First-principles data

## interstitial O near the interface of orthorhombic Hf0.5Zr0.5O2(100) on amorphous SiO2, 1.0 Å into the amorphous SiO2 from interface 2, bonded to 1 O at charge +2, bonded to 1 Hf + 1 Si at charge -2
DFT-r2SCAN results
remark: one site in one model; a metastable level in HSE06; includes a wider rearrangement of the stack; the same calculation in HSE06 missed its lab check
E(+1/0) − E_v, orthorhombic Hf0.5Zr0.5O2: 2.01 eV

## zinc-blende GaP (F-43m, #216), substitutional Si impurity at the Ga site complexed with a P vacancy defect (Si(Ga)–v(P)), charge -1, spin 1/2, about C1 symmetry, nucleus: Ga with 3 P at 2.40 to 2.55 Å and 1 Ga at 2.69 Å, 3.45 Å from the atom with the most spin
DFT-HSE06 results
remark: a lower, rearranged state exists
atomic spin population (Voronoi partitioning): 0.048 electrons
PAW-sphere s spin population of the atom: 0.014 electrons
integrated p spin density inside the atomic PAW sphere: 0.010 electrons
N_d↑ − N_d↓ in the atom's PAW sphere: 0.008 electrons

## amorphous 2:1:2 indium-gallium-zinc oxide, O atom (bonded to 1 In, 1 Ga and 1 Zn; 3.33 Å from the defect) at interstitial H (charge -1; as H on metal; nearest metals Zn at 1.6 Å, Ga at 1.8 Å, In at 2.8 Å, In at 3.1 Å and In at 3.3 Å)
HSE06 on r²SCAN geometries results
remark: such values missed their lab check; a learned potential made the glass; usually not the lowest form at this charge
¹⁷O NMR quadrupolar coupling parameter C_Q: 5.75 MHz

## W (Im-3m, #229), step along the [0-11] direction, of the type produced by an offcut toward (100), on the (211)-oriented surface, not reconstructed, height of one monolayer
LDA on rescaled PBEsol geometries results
remark: the same calculation in r2SCAN+rVV10 missed its lab check; not converged with the slab's thickness or the k-mesh; depends on the convention for the terraces' area, here their perpendicular projection
ratio of this step's formation energy per unit length to that of the step along [-111]: 2.14

## Ni adatom on Ni/Si-terminated δ-Ni2Si(011), bulk-terminated, minimum-surface-energy termination
RPBE results
remark: the same calculation in r2SCAN missed its lab check on pure metals' adatoms; a lower path may exist; may depend on the cell's size; may not be converged with the cell's size; this ideal face wouldn't be stable in equilibrium
E_m (∥ [100]): 1.17 eV

## surface reaction Al(CH3)3(ads) + RuF5(ads) → Al(CH3)3F(ads) + RuF4(ads) on Al/Ru-terminated RuAl(110)
harmonic transition-state theory on optB88-vdW//rev-vdW-DF2 results
remark: the same calculation in rev-vdW-DF2 missed its lab check on barriers; only an estimate, as no saddle converged
common logarithm of the rate constant of the forward reaction in s⁻¹ per site, at 200 °C and unit coverages: 2.2
common logarithm of the rate constant of the forward reaction in s⁻¹ per site, at 300 °C and unit coverages: 3.8
common logarithm of the rate constant of the forward reaction in s⁻¹ per site, at 400 °C and unit coverages: 5.0

## clean NiAl(110) surface, ordered monolayer of the amine C8H19N (R-NH2 → RNH2*, R = octyl)
BEEF-vdW on rev-vdW-DF2 geometries results
remark: this kind of calculation missed its lab check
molecular surface concentration (3.46 or 4.33, whichever has the lower energy per molecule): 4.33 molecules/nm²

## elementary step *SiHCH2CHCH2 → *SiCH2CHCH2 + *H on the Ni/Si-terminated (010) facet of NiSi in the cell setting with b < a < c
harmonic transition-state theory on optB88-vdW//rev-vdW-DF2 results
remark: the same calculation in rev-vdW-DF2 missed its lab check on barriers
log10 k_fwd (s⁻¹) at 200 °C: 6.9
log10 k_fwd (s⁻¹) at 300 °C: 8.0
log10 k_fwd (s⁻¹) at 400 °C: 8.8
log10(k_rev/s⁻¹) at 300 °C, per site at unit coverages: 8.3

## hydroxylated hexagonal La2O3(0001), with 10.0 OH per nm², Cl atom (in Cl2HSi; bonded to Si; accepting an H bond from O; one of 2 alike) of reacted SiHCl3 (split into Cl2HSi (on O) and Cl (on La)), coverage 0.83 per nm²
r²SCAN ΔSCF on r²SCAN+rVV10 geometries results
remark: its lab check passed, but had no case like this; one of several forms of this termination; the surface is metastable, as it has a lower form; other products may be lower; a little less sure, as it converged slowly
Cl 2p3/2 core-level binding energy (CLBE, from the surface's pre-adsorption vacuum level, aligned to one measured peak): 204.01 eV

## surface reaction cyclo[CH2CH2CH2CH2CH](ads) → cyclo[CH2CH2CH2CHCH](ads) + H(ads) on Cu(111)
harmonic transition-state theory on rev-vdW-DF2 results
remark: this method missed its lab check on barriers
log10 k_fwd (s⁻¹) at 200 °C: 8.4
log10 k_fwd (s⁻¹) at 300 °C: 9.2
log10 k_fwd (s⁻¹) at 400 °C: 9.8
log10(k_rev/s⁻¹) at 300 °C, per site at unit coverages: 6.6

## Ag (Fm-3m, #225), Sc impurity
optB86b-vdW on r²SCAN geometries results
remark: the same calculation in r2SCAN missed its lab check on differences between solutes
equilibrium vacancy-mechanism diffusion activation energy Q, measured from its lowest-energy site: 1.59 eV

## reaction [CH3][N]1[SiH]2[N]([CH3])[C]12[CH3]* → cyclo[C(CH3)(NCH3)N(CH3)SiH]* on Co(0001)
rev-vdW-DF2 results
remark: not checked against measurements
reaction energy at infinite separation of the adsorbed species: 0.91 eV

## O vacancy with added NH near the interface of amorphous ZrO2 on amorphous Al2O3, at a depth of 0.1 Å in amorphous Al2O3 from interface 1
DFT-HSE06 results
remark: one site in one model
total spin magnetization in charge state +1: 1 Bohr magnetons
largest Hirshfeld-projected spin on any one atom, an N atom, charge state +1: 0.74 Bohr magnetons

## amorphous 1:2:1 indium-gallium-zinc oxide, O atom (bonded to 2 In and 2 Ga; 3.54 Å from the defect) at an O vacancy holding two H (charge +2; as one H on metal and a hydroxyl; the missing O was bonded to 2 In, 1 Ga and 1 Zn; nearest metals Zn at 2.0 Å, In at 2.2 Å, In at 2.3 Å, Ga at 2.5 Å and In at 3.4 Å)
DFT-r2SCAN results
remark: not checked against measurements; a learned potential made the glass; without the cell's charged background, about 0.2 eV higher per unit of positive charge; with the core hole its sign may differ
initial-state ΔBE(O 1s) vs. the O mean in the defect-free film: 0.24 eV
initial-state O 1s core-level shift (CLS) from the same atom's binding energy in the pristine structure: 0.12 eV

## uncovered (110) surface of TiO2 with the rutile structure, ordered monolayer of the phosphonic acid C6H6F9O3P (R-PO(OH)2 → RPO3H* + H*, R = 1H,1H,2H,2H-perfluorohexyl, H* on a surface anion)
r²SCAN+rVV10 on rev-vdW-DF2 geometries results
remark: not checked against measurements; sensitive to the slab's thickness; a small difference, which magnifies errors; at one density or more, protons moved, so the layer isn't quite the equation's product
differential reaction energy per molecule from 2.61 to 3.49 molecules/nm² (negative = favorable): -1.7 eV

## MoBr4 adsorbed on Si-terminated tetragonal MoSi2(112) precovered with 8.1 Cl per nm², 1.24 nm² cell
optB88-vdW//rev-vdW-DF2 results
remark: the same calculation in rev-vdW-DF2 missed its lab check on clean surfaces; the surface itself rearranges; it may split as it lands; the layer has a lower arrangement that the search missed; may include a further rebuilding of the surface; it binds differently on the clean surface
shift in adsorption energy vs. the clean surface (positive if weaker): 2.33 eV